DFT results

Q: What does r2SCAN-D4/SMD//B3LYP-D4 give for Si–N bond cleavage in Si(OH)3-NHCH3 (a cluster model of SiCN) by HF together with H3O⁺ in aqueous solution (explicit solvation by 3 extra waters, 1 molar etchant in preassociated form, associative channel) (remark: this method missed its lab check; the change with temperature is unreliable; ωB97M-V's Si-N barriers are far below those from measured etch rates)?
A: The log10 of the Eyring rate constant per bond (s⁻¹) at 80 °C and 1 M preassociated etchant is 7.5.